According to HSE06 hybrid DFT, Ag2BaSe2 (#139) has a calculated min. direct gap of 1.649 eV. According to DFT-LDA, Mg2Rh (C2/c) has an electronic DOS in a window of about ±0.2 eV centered on the Fermi energy of 0.446 states/eV per atom.